Computed values

At the OFR2 level, Si$_5$C$_3$Sn$_2$ (Imm2) shows a density of states N(E) averaged over approximately E$_F$ ± 0.4 eV of 0.267 states/eV per atom.

According to mTASK, BiSb3SSeTe4 (Cm) has a hole effective mass m$_h$* harmonically averaged over directions of 0.227 m0.

According to LDA, Ga3Al2P4Sb (R3m) (remark: doubtful: it includes the strain energy of another functional's geometry) has a formation energy from the elements of -0.4 eV atom⁻¹.

At the MACE-MPA-0 (machine-learned potential) level, Mg2Pb3S5 (R-3m) (-2% uniaxial strain along [1-100]) shows a lowest zone-centre optic mode frequency (negative when imaginary) of 33.13 cm-1.

At the r²SCAN+D3(BJ) level, Te$_4$Sb$_3$AsI$_4$ (Cm) shows a volume of 36 A^3/atom.

At the PBEsol level, MgGeN$_2$ (R$\bar{3}$m) (-1.5% biaxial strain in the (10-10) plane) shows an E$_{strain}$ of 6.373 meV per atom and a direction-averaged in-plane stress σ$_{ip}$ (positive for tension) of -7.290 GPa.

According to HSE06, BaSrCd$_2$Zn$_2$ (P$\bar{3}$m1) (on the lattice of BaSrAg2Zn2) has a theoretical bandgap energy of 0.0 eV.

At the HSEsol level, MgCd$_3$TeS$_3$ (Cm) shows a volume of 26 A^3/atom.

At the Hartree-Fock level, Hg$_4$STe$_3$ (P3m1) shows a theoretical lowest direct bandgap of 5.052 eV.

At the optB88-vdW level, Si$_2$GeSn (P3m1) shows a volume of 25 A^3/atom.

According to PET-MAD-S 1.6 (machine-learned potential), SnZnS$_2$ (P3m1) has a lowest zone-centre optic mode frequency (negative when imaginary) of 50.97 cm-1.

According to PBEsol, ScPdCoIn (F$\bar{4}$3m) has a formation energy from the elements of -0.5 eV atom⁻¹.

At the PBEsol level, MgB2O4 (C2/c) shows a Debye characteristic temperature from elastic data of 874.9 K.

At the PBEsol level, Zr$_2$VC$_3$ (I4/mmm) shows a C$_{33}$ of 547.5 GPa, a C$_{44}$ of 160.7 GPa, an orientationally averaged unscreened plasma frequency of 4.303 eV, an in-plane Drude plasma frequency of 4.121 eV, a bare c-axis plasma frequency ω$_p$,c of 4.646 eV and an orientationally averaged ρλ figure of merit of 12.38 10⁻¹⁶ Ω m².

At the HSE12s level, FeGa$_2$S$_4$ (P$\bar{4}$2m) (on the lattice of FeGa2Se4) shows a maximum spin magnetic moment on a single atom of 3.665 Bohr magnetons.

At the r²SCAN+rVV10 level, PtNi$_2$Pb (I$\bar{4}$m2) shows a density of states N(E) averaged over approximately E$_F$ ± 0.2 eV of 0.777 states/eV per atom and an average v$_F$ of 3.699 10⁵ m/s.

According to PBEsol, TiTa$_2$VC$_2$ (Pm) has a formation energy from the elements of -0.6 eV atom⁻¹.

According to r²SCAN+D3(BJ), Ag$_2$TeF$_6$ (R$\bar{3}$) has a volume of 15 A^3/atom.

At the r²SCAN+rVV10 level, RuAlCl$_6$ (R$\bar{3}$m) (-2% uniaxial strain along [0001]) (remark: not the ground state) shows a volume of 30 A^3/atom.

At the WC level, CaMgAu$_2$ (P4/mmm) (+3.6% shear strain between [100] and [001]) shows a density of states N(E) averaged over approximately E$_F$ ± 0.2 eV of 0.397 states/eV per atom and an average v$_F$ of 8.228 10⁵ m/s.

At the WC level, MgZnO$_2$ (Cmmm) (+1% biaxial strain in the (001) plane) shows a theoretical bandgap energy of 2.0 eV. In experiments on Mg0.5Zn0.5O (alloy), the band gap is 4.5 eV (film, metastable solid solution).

According to HISS+SOC, ZnAu$_2$Al (Cm) has a density of states N(E) averaged over approximately E$_F$ ± 0.2 eV of 0.183 states/eV per atom and an average v$_F$ of 12.41 10⁵ m/s.

According to sX-LDA, α-O (C2/m) (at 3 GPa) has a volume of 12 A^3/atom.

According to PBEsol, Hg$_6$S$_3$Se$_2$Te (P$\bar{4}$m2) (remark: without LO-TO splitting) has a highest optical phonon frequency at Γ of 238 cm-1.